| crystal | symmetry | case | method | remark | result | observed |
|---|---|---|---|---|---|---|
| CdS$_2$TeZn$_2$ | Imm2 | substitutional copper on the zinc site, 25% Cu substitution | r2SCAN meta-GGA | - | calculated gap between the highest occupied and lowest unoccupied levels 0.000 eV | - |
| Sc3CAs | Cmcm | neutral C vacancy, 30-atom cell | HSE06 hybrid DFT | - | average DOS within approximately ±0.4 eV of the Fermi level 0.498 states/eV per atom | - |
| C$_2$Nb$_3$ | R$\bar{3}$c | neutral niobium self-interstitial, 40-atom supercell | r2SCAN meta-GGA | - | average DOS within approximately ±0.4 eV of the Fermi level 0.402 states/eV per atom | - |
| Ag$_2$LaSn$_2$ | P4/nmm | substitutional indium on the tin site (4-fold site), 12.5% In substitution | BEEF-vdW | - | average DOS within approximately ±0.4 eV of the Fermi level 0.454 states/eV per atom | - |
| AlBe$_4$Co | F$\bar{4}$3m | substitutional palladium on the cobalt site, on 1 of 8 sublattice sites | r2SCAN meta-GGA | - | total magnetic moment per cell 1 μ_B; largest atomic spin magnetic moment 0.165 μ_B | - |
| GaIr$_2$LaTi (100) | I$\bar{4}$m2 | 8.1 Å thick film | r2SCAN meta-GGA | - | ⟨d$_{NN}$⟩ 2.593 angstrom; z$_{max}$ − z$_{min}$ of the slab's atomic positions 6.115 angstrom; minimum distance between any two atoms 2.429 angstrom | - |
| RuSi$_3$Th | I4mm | - | r2SCAN meta-GGA | - | volume per atom 18 Å³ per atom | - |
| TaAg4 | I4/m | - | r2SCAN-L | - | formation energy per atom 0.4 eV per atom | - |
| chalcopyrite magnesium silicon diphosphide | I$\bar{4}$2d | substitutional cadmium on the magnesium site, on 1 of 16 sublattice sites | DFT-LDA | - | calculated widest DOS gap near the Fermi level E$_F$ 1.211 eV; calculated gap between the highest occupied and lowest unoccupied levels 1.211 eV | undoped MgSiP2 (chalcopyrite, I-42d): band gap = 2.03 eV |
| F$_3$Na$_2$O$_4$SV | P$\bar{1}$ | neutral oxygen vacancy (site 4 of 4), 44-atom supercell | HISS | doubtful | calculated widest DOS gap near the Fermi level E$_F$ 4.489 eV | - |
| CuMoTi$_2$ | Fm$\bar{3}$m | - | DFT-LDA | - | average DOS within approximately ±0.4 eV of the Fermi level 0.814 states/eV per atom | - |
| PbSe$_4$Sn$_3$ | Cmmm | - | r2SCAN meta-GGA | - | lattice parameter along the a axis 8.576 angstrom; b lattice parameter 12.12 angstrom; c-axis length 4.285 angstrom | - |
| SiCo3Ge2 | P6/mmm | - | r2SCAN meta-GGA | doubtful | average DOS within approximately ±0.4 eV of the Fermi level 0.478 states/eV per atom | - |
| AsBi$_3$Se$_2$ (010) | C2/c | 20.7 Å thick film | HSE06 hybrid DFT | doubtful: it includes the strain energy of another functional's geometry | surface energy 0.1 J/m^2 | - |
| InSn$_2$Y$_2$ (100) | P4/mbm | 11.6 Å thick film | r2SCAN+D3(BJ)-ATM | doubtful | average DOS within approximately ±0.2 eV of the Fermi level 0.426 states/eV per atom | - |
| Au$_4$Pd$_3$Y (100) | I4/mmm | 8.1 Å thick film | GGA-PBEsol | doubtful | average DOS within approximately ±0.2 eV of the Fermi level 0.401 states/eV per atom | - |
| HfNNb$_2$ (100) | P4/nmm | 8.1 Å thick film | HSE06 hybrid DFT | doubtful: it includes the strain energy of another functional's geometry | surface energy 2.4 J/m^2 | - |
| ordered Sn$_{0.0625}$Ge$_{0.375}$Si$_{0.5625}$ | Pm | neutral hydrogen at an interstitial site, 32-atom supercell | rev-vdW-DF2 | - | calculated gap between the highest occupied and lowest unoccupied levels 0.000 eV | - |
| PRbZn | P$\bar{6}$m2 | - | HISS+SOC | - | calculated electronic band gap 1.7 eV | - |
| Zr2PtSi2 | C2/m | Hf substituting for Zr, 1 in 14 | r2SCAN+SOC | doubtful: it includes the strain energy of another functional's geometry | substitution energy 0.3 eV | - |
| stannite CdCu$_2$SiTe$_4$ | I$\bar{4}$2m | substitutional germanium on the copper site, on 1 of 8 sublattice sites | r2SCAN meta-GGA | - | lattice parameter along the a axis 6.214 angstrom; c-axis length 12.01 angstrom; avg. dopant–NN distance (4 neighbors) 2.870 angstrom; relative change in mean atomic volume 3.523 % | - |
| AsBaHMg | P3m1 | - | GGA-PBEsol | - | volume per atom 21 Å³ per atom | - |
| I$_4$STl$_6$ | P4/mnc | substitutional tellurium on the iodine site, on 1 of 16 sublattice sites | GGA-PBEsol | doubtful | total magnetic moment per cell 0.498 μ_B; largest atomic spin magnetic moment 0.181 μ_B | - |
| lanthanum monosilicide | - | slab model of the (001) surface, thickness t ≈ 12 Å | GGA-PBEsol | - | average DOS within approximately ±0.2 eV of the Fermi level 0.934 states/eV per atom | - |